Simulation summary

When rhombohedral CoCu₂Al intermetallic in R3̄m is calculated with EAM (force field), the VRH shear modulus G is 27.99 GPa, the VRH Young's modulus is 75.63 GPa, the C11 is 132.6 GPa, the C12 is 63.34 GPa, the C13 is 48.74 GPa and the C33 is 177.8 GPa.
When orthorhombic ZrHfN (zirconium hafnium nitride) in Pmn2₁ is calculated with MACE-MPA-0 (machine-learned potential), the VRH shear modulus G is 86.12 GPa, the VRH Young's modulus is 222.1 GPa, the Poisson's ratio (Hill) is 0.289, the longitudinal acoustic velocity (polycrystalline average) is 5.403 km s⁻¹, the vt (polycrystal) is 2.941 km s⁻¹ and the Debye temperature derived from elastic moduli is 389.5 K.
We ran SevenNet-0 (machine-learned potential) on BeZnS2 in I-42d and found that its VRH shear modulus G is 38.41 GPa, its VRH Young's modulus is 98.60 GPa, its C11 is 112.2 GPa, its C12 is 58.99 GPa, its C13 is 58.25 GPa and its C33 is 108.3 GPa.
When orthorhombic ordered InP₀.₂₅As₀.₇₅ in Amm2 is calculated with r²SCAN+rVV10, the VRH shear modulus G is 29.85 GPa, the VRH Young's modulus is 77.29 GPa, the Poisson's ratio (Hill) is 0.295, the Vickers hardness predicted by an empirical model is 4.507 GPa and the longitudinal acoustic velocity (polycrystalline average) is 4.354 km s⁻¹.
When CrCoSb4 in P2/m is calculated with PET-OMat-S (machine-learned potential), the VRH shear modulus G is 45.60 GPa, the VRH Young's modulus is 108.4 GPa, the Poisson's ratio (Hill) is 0.188, the longitudinal acoustic velocity (polycrystalline average) is 3.914 km s⁻¹, the vt (polycrystal) is 2.426 km s⁻¹ and the Debye temperature derived from elastic moduli is 287.0 K.
We ran SevenNet-l3i5+D3(BJ) (machine-learned potential) on trigonal Al₄As₃Bi in P3m1 and found that its VRH shear modulus G is 22.74 GPa, its VRH Young's modulus is 60.57 GPa, its C11 is 90.15 GPa, its C12 is 45.45 GPa, its C13 is 39.65 GPa and its C33 is 111.4 GPa.
When tetragonal Ba₂SnZrO₆ (barium tin zirconium oxide) in P4/mmm is calculated with DFT (PBEsol), the VRH shear modulus G is 96.77 GPa, the VRH Young's modulus is 241.0 GPa, the C11 is 302.4 GPa, the C12 is 82.65 GPa and the C13 is 85.36 GPa.
We ran PET-OMat-S+D3(BJ) (machine-learned potential) on rhombohedral ordered AlSe₀.₅S₀.₅ in R3m and found that its VRH shear modulus G is 20.15 GPa, its VRH Young's modulus is 49.98 GPa, its C11 is 100.3 GPa, its C12 is 28.88 GPa, its C13 is 8.91 GPa and its C33 is 36.59 GPa.